Computed values

Calculations on zinc chromite [Fd-3m, cubic] with vdW-DF-cx (remark: in its own antiferromagnetic order) yield a magnetic moment per atom of 0.00 μB per atom.
With AM05, we obtain for gadolinium orthoaluminate perovskite [Pnma, orthorhombic] (remark: in its own antiferromagnetic order) a magnetic moment per atom of 0.00 μB per atom.
Calculations on Be3Mn4Si3O12S [P-43n, cubic] with HSEsol (remark: in its own antiferromagnetic order) yield a magnetic moment per atom of 0.00 μB per atom.
With r2SCAN+D3, we obtain for europium [Im-3m, cubic] (remark: in its own antiferromagnetic order) a magnetic moment per atom of 0.00 μB per atom.
Calculations on sphalerite-type copper monofluoride with SCAN yield a magnetic moment per atom of 0.04 μB per atom.
With revPBE+D3, we obtain for copper(II) metaborate [I-42d, tetragonal] (remark: in its own antiferromagnetic order) a magnetic moment per atom of 0.00 μB per atom.
Calculations on L12 ScPt3 [Pm-3m, cubic] with HSE06+D3 yield a magnetic moment per atom of 0.07 μB per atom.
Calculations on nickel with OFR2 yield a magnetic moment per atom of 0.66 μB per atom. As measured, it has a saturation moment per atom of 0.62 μB (fcc).
Calculations on 6H-B Ba3NiSb2O9 with RPBE (remark: in its own antiferromagnetic order) yield a magnetic moment per atom of 0.00 μB per atom.
With r2SCAN+rVV10, we obtain for orthorhombic heptachromium tricarbide (remark: in its own antiferromagnetic order) a magnetic moment per atom of 0.00 μB per atom.
With vdW-DF2, we obtain for marcasite-type iron diselenide a magnetic moment per atom of 0.00 μB per atom.
With BLYP, we obtain for Sr2(VO)3(SeO3)5 [Pnma, orthorhombic] (remark: in its own antiferromagnetic order) a magnetic moment per atom of 0.00 μB per atom.